DFT results

Q: What does r2SCAN, with HSE06's ε∞ give for orthorhombic TiGd₂O₅?
A: The static k value is 15.7.

Task: estimate the hybrid DFT (HSE06) result for Ag₂S₃ [Fdd2].
Answer: static k value 6.6